First-principles data

At the DFT-HSE06 level, Cs2SnI4 (space group I4/mmm) shows a calculated least direct gap of 1.17 eV, a calculated band gap with spin-orbit coupling of 0.94 eV and a calculated least direct gap with spin-orbit coupling of 0.94 eV.
According to DFT-r2SCAN, CsKSiO₃ (space group P1̄) has a formation energy of -2.48 eV/atom.
According to DFT-r2SCAN, VNi9Ga2 (space group P4/mmm) has a states at the Fermi level per eV per atom of its element (V 3d) of 0.25, a states at the Fermi level per eV per atom of its element (Ni 3d) of 0.63, a states at the Fermi level per eV per atom of its element (Ga 4s) of 0.027 and a states at the Fermi level per eV per atom of its element (Ga 4p) of 0.098.
At the DFT-r2SCAN level, Fe2PdAl2B2 (space group Cmmm) shows an elastic constant (C11) of 359 GPa, an elastic constant (C12) of 153 GPa, an elastic constant (C13) of 110 GPa, an elastic constant (C22) of 291 GPa, an elastic constant (C23) of 146 GPa and an elastic constant (C33) of 334 GPa.